| Crystal | Case | Theory | Remark | Result |
|---|---|---|---|---|
| gas-phase oxidative addition of H2 to RuH2(PF3)3 to form RuH4(PF3)3 | - | PW6B95-D3(BJ)//ωB97X-D3(BJ) | the same calculation in ωB97M-V missed its lab check on transition metals' reaction enthalpies; a species has a lower, rearranged form | heat of reaction ΔH at 298 K -41.5 kJ mol⁻¹ |
| reaction CNH2* → CNH* + H* on Si-terminated ZrSi2(021) (axes c < a < b) | - | rev-vdW-DF2 | this method missed its lab check | ETS − EIS, with the adsorbed reactant as initial state 0.83 eV |
| hydroxylated monoclinic ZrO2(-111), with 4.5 bridging OH per nm² | reaction O-H* + MoO2Cl2 → O-MoO2Cl* + HCl at a full inhibitor layer of butanal (bound by butanal + H* → C4H9O*; 3.0 per nm²), 1.33 nm² cell | HSE06-D3(BJ)//r²SCAN+rVV10 | not checked against measurements; a lower path may exist; from a constrained structure, not a true saddle; the top may be a constrained point on the way into the layer | transition-state level, with the zero of energy at the separated reactants -0.40 eV; ΔETS, inhibited minus uninhibited surface, each at its best site 1.93 eV |
| tetragonal Fe-doped PbTiO3 with the Fe_Ti–V_O pair sitting at its 180° (100) domain wall | SrTiO3 epitaxial constraint on a and b, wall area per complex 65 Å², charge state +1, constituents at (0.5, 0.5, 0.5) and (0.5, 0.5, 0) in the nonpolar reference structure, wall forced to stay flat as it advances | HSE06 on r²SCAN+rVV10 geometries | not checked against measurements; may not be converged with the cell's length | clean-wall barrier for an equal wall area 0.402 eV |